DFT results

CrMgB4 (space group I-4m2) by r²SCAN -> Im ε_inter at ħω = 3 eV 11, Im ε_inter at ħω = 5 eV 13